[r2SCAN] Cd4 O1 S3 (space group P-43m, no. 215), (331) slab (remark: may be polar): surface energy = 0.59 J/m2
[r2SCAN] Ba3Ga3As (space group Imm2), (001) surface: surface energy = 0.30 J/m2
[r2SCAN] Mg3HfPt4 (space group Pmma), (001) surface: surface energy = 1.38 J/m2
[r2SCAN] Hf1 Sc3 Si8 (space group Pmm2, no. 25), (111) slab: surface energy = 1.43 J/m2
[r2SCAN+rVV10] Cd3Te2S (space group Cc), (33-1) surface: surface energy = 0.42 J/m2
[r2SCAN+rVV10] P2Se5 (space group P21/c), (100) surface: surface energy = 0.18 J/m2
[r2SCAN] monoclinic Cu6Sn5, (510) slab: surface energy = 0.89 J/m2
[r2SCAN] type-I clathrate Na4Si23, (100) slab: surface energy = 0.84 J/m2
[r2SCAN] ordered Hf0.8Ti0.2N (space group R-3m, no. 166), (10-17) slab: surface energy = 1.78 J/m2
[r2SCAN] Al1 Cu4 Pr1 (space group Cmmm, no. 65), (221) slab: surface energy = 1.45 J/m2
[r2SCAN] Ca2 O5 Y2 (space group Cmce, no. 64), (010) slab: surface energy = 1.24 J/m2
[r2SCAN+rVV10] CdZn4Se4S (space group Imm2), (152) surface: surface energy = 0.56 J/m2